Computed values

At the PBEsol level, Sc3NiC4 (#71) (crystal structure from r²SCAN, cell edges a, b, c in order of increasing length) shows a ballistic conductance per unit area across the (001) plane of 0.177 ×10¹⁵ S/m², a ballistic conductance per unit area across the (100) plane of 0.363 ×10¹⁵ S/m², a ballistic conductance per unit area across the (010) plane of 0.350 ×10¹⁵ S/m², a ballistic conductance per unit area across the (110) plane of 0.366 ×10¹⁵ S/m², a ballistic conductance per unit area across the (101) plane of 0.359 ×10¹⁵ S/m² and a ballistic conductance per unit area across the (011) plane of 0.334 ×10¹⁵ S/m².

At the HSE06 level, nickeline (nickel arsenide) (remark: not checked against measurements; the lattice has imaginary phonons at 295 K in one or more functionals) shows a ballistic conductance per unit area across the (0001) plane of 0.922 ×10¹⁵ S/m², a ballistic conductance per unit area across the (10-10) plane of 0.800 ×10¹⁵ S/m², a ballistic conductance per unit area across the (11-20) plane of 0.833 ×10¹⁵ S/m², a ballistic conductance per unit area across the (10-11) plane of 0.820 ×10¹⁵ S/m² and a ⟨G/A⟩ in the ballistic limit, averaged over all plane normals of 0.823 ×10¹⁵ S/m².

According to r2SCAN, Cu2ScAl (Fm-3m) (r2SCAN structure) has a ballistic conductance per unit area across the (001) plane of 0.571 ×10¹⁵ S/m², a ballistic conductance per unit area across the (110) plane of 0.595 ×10¹⁵ S/m² and a ballistic conductance per unit area across the (111) plane of 0.636 ×10¹⁵ S/m².

At the HSE06 level, PtSbSe (#198) (geometry optimized at the r²SCAN level) shows a ballistic conductance per unit area across the (001) plane of 0.345 ×10¹⁵ S/m², a ballistic conductance per unit area across the (110) plane of 0.326 ×10¹⁵ S/m² and a ballistic conductance per unit area across the (111) plane of 0.330 ×10¹⁵ S/m².

According to LAK, Os2Al3 (#139) (geometry optimized at the r²SCAN level) has a ballistic conductance per unit area across the (001) plane of 0.229 ×10¹⁵ S/m², a ballistic conductance per unit area across the (100) plane of 0.535 ×10¹⁵ S/m², a ballistic conductance per unit area across the (110) plane of 0.555 ×10¹⁵ S/m², a ballistic conductance per unit area across the (101) plane of 0.526 ×10¹⁵ S/m² and a ballistic conductance per unit area across the (111) plane of 0.551 ×10¹⁵ S/m².

According to LAK, FeAl6 (#63) (r²SCAN meta-GGA geometry, axes labelled c, a, b from longest to shortest) has a ballistic conductance per unit area across the (111) plane of 0.341 ×10¹⁵ S/m².

At the LAK level, Y3Rh2Si3 (#63) (crystal structure from r²SCAN, cell edges a, b, c in order of increasing length) shows a ballistic conductance per unit area across the (001) plane of 0.196 ×10¹⁵ S/m², a ballistic conductance per unit area across the (100) plane of 0.326 ×10¹⁵ S/m², a ballistic conductance per unit area across the (010) plane of 0.224 ×10¹⁵ S/m², a ballistic conductance per unit area across the (110) plane of 0.318 ×10¹⁵ S/m², a ballistic conductance per unit area across the (101) plane of 0.323 ×10¹⁵ S/m² and a ballistic conductance per unit area across the (011) plane of 0.227 ×10¹⁵ S/m².

At the LAK level, Heusler MgNi2In (#225) (geometry optimized at the r²SCAN level) shows a ballistic conductance per unit area across the (001) plane of 0.942 ×10¹⁵ S/m², a ballistic conductance per unit area across the (110) plane of 0.977 ×10¹⁵ S/m² and a ballistic conductance per unit area across the (111) plane of 1.02 ×10¹⁵ S/m².

At the LAK level, TaIrTe4 (Pmn21) (r2SCAN structure, axes a < b < c) (remark: without dispersion, so weakly bound layers or chains may lie too far apart; its Fermi surface is small, so slight doping could change this greatly) shows a ballistic conductance per unit area across the (001) plane of 0.00892 ×10¹⁵ S/m², a ballistic conductance per unit area across the (100) plane of 0.0630 ×10¹⁵ S/m², a ballistic conductance per unit area across the (010) plane of 0.00741 ×10¹⁵ S/m², a ballistic conductance per unit area across the (110) plane of 0.0604 ×10¹⁵ S/m², a ballistic conductance per unit area across the (101) plane of 0.0609 ×10¹⁵ S/m² and a ballistic conductance per unit area across the (011) plane of 0.00821 ×10¹⁵ S/m².

At the r2SCAN level, Nb2Be17 (#166) (geometry optimized at the r²SCAN level) shows a ballistic conductance per unit area across the (0001) plane of 0.516 ×10¹⁵ S/m², a ballistic conductance per unit area across the (10-10) plane of 0.483 ×10¹⁵ S/m², a ballistic conductance per unit area across the (11-20) plane of 0.481 ×10¹⁵ S/m² and a ballistic conductance per unit area across the (10-11) plane of 0.500 ×10¹⁵ S/m².

At the r2SCAN with spin–orbit coupling level, LaPdSn2 (#63) (r²SCAN meta-GGA geometry, axes labelled b, c, a from longest to shortest) shows a ballistic conductance per unit area across the (111) plane of 0.420 ×10¹⁵ S/m².

At the r2SCAN level, Hf3Ni2Si3 (#63) (crystal structure from r²SCAN, cell edges a, b, c in order of increasing length) shows a ballistic conductance per unit area across the (111) plane of 0.349 ×10¹⁵ S/m².